We ran DD-RSH-CAM on a P interstitial defect in CdI2-type hafnium disulfide and found that its shortest P–S separation, defect charge -1 is 2.09 Å. When a P interstitial defect in rhombohedral molybdenum disulfide is calculated with HSE06, the shortest P–S separation, defect charge 0 is 1.91 Å and the shortest P–S separation, defect charge -1 is 1.88 Å. We ran HSE06 on interstitial P in wurtzite CdS (space group P63mc) (remark: this charge state isn't settled) and found that its shortest P–S separation, defect charge +3 is 2.15 Å, its shortest P–S separation, defect charge +1 is 2.11 Å, its shortest P–S separation, defect charge 0 is 2.08 Å and its shortest P–S separation, defect charge -1 is 2.13 Å. We ran HSE06 on W-site P in 2H-tungsten disulfide and found that its shortest P–S separation, defect charge 0 is 2.24 Å, its P off-site displacement, q = 0 is 0.58 Å, its shortest P–S separation, defect charge -1 is 2.25 Å and its P off-site displacement, q = -1 is 0.58 Å.